Computed values

CuHg2GaSe4 (I-4) / PBEsol / elastic constant C44: 29.33 GPa / Poisson's ratio (Hill average): 0.345 / longitudinal speed of sound in a polycrystal: 3.513 km/s / transverse speed of sound in a polycrystal: 1.708 km/s / elastic Debye temperature: 195.7 K
Ta2VSi6 (C222) / PBEsol / density of states within about 0.2 eV of the Fermi level: 0.396 states/eV per atom / shear modulus (Hill average): 149.3 GPa / Young's modulus (Hill average): 355.9 GPa / Poisson's ratio (Hill average): 0.192 / longitudinal speed of sound in a polycrystal: 7.084 km/s / transverse speed of sound in a polycrystal: 4.375 km/s
V4PdZn (P4/mmm), at the lattice parameters of V4NiZn / HSE06 (remark: without LO-TO splitting) / top optical phonon: 353 cm⁻¹
ScVB4 (P6/mmm) / r2SCAN / lattice constant a: 3.033 Å / lattice constant c: 6.629 Å / density: 4.375 g/cm³ / mean distance to the nearest neighbour: 1.972 Å
ordered CaGe2As0.5P1.5 (Pm), +6.75% [010]/[001] shear strain / rev-vdW-DF2 / density of states within about 0.2 eV of the Fermi level: 0.069 states/eV per atom / energy relative to the unstrained cell: 17.86 meV/atom / shear stress: 3.838 GPa
TiRhAs (F-43m) / PBEsol / mean electron mass: 0.59 electron masses
GaAl2N3 (P-3m1), +1% uniaxial deformation along [11-20] / LDA / volume: 8.5 Å³ per atom
Mg2SiTe4 (I-42m) / GAM (remark: without LO-TO splitting) / top optical phonon: 349 cm⁻¹
Mo4Cr (I4/m) / r2SCAN / density: 9.747 g/cm³ / mean distance to the nearest neighbour: 2.660 Å / lattice constant a: 6.923 Å / lattice constant c: 3.098 Å / mean distance from the Mo site to its 14 nearest neighbours: 2.862 Å
MnS2 (R-3m) / TM / net moment: 1.00 μB per atom
Ru3Sn2Si (Cmmm) / MS0 / volume: 15.0 Å³ per atom
Zn2Al2Se3Te2 (P-3m1) / rVV10 / bulk modulus: 37 GPa